Computed values

- Sc2MoSi2 [P4/mbm], Nb substituting for Sc, 1 in 12: r²SCAN energy of substitution 0.13 eV